Computed values

When the reaction O-H* + MoOCl4 → O-MoOCl3* + HCl on hydroxylated SiO₂(101) in the α-cristobalite phase with 4.9 single (Q³) silanol sites per nm² (1.63 nm² cell, gas at 10 Pa) is calculated with transition-state theory on HSE06-D3(BJ)//r²SCAN+rVV10 (remark: r2SCAN+rVV10 missed its lab check on sticking probabilities; a lower path may exist), the base-10 logarithm of the per-site net rate in s⁻¹ at 150 °C, assuming no competing reactions is 2.4, the base-10 logarithm of the per-site net rate in s⁻¹ at 250 °C, assuming no competing reactions is 1.8, the base-10 logarithm of the per-site net rate in s⁻¹ at 350 °C, assuming no competing reactions is 1.4 and the base-10 logarithm of the per-site net rate in s⁻¹ at 450 °C, assuming no competing reactions is 1.2.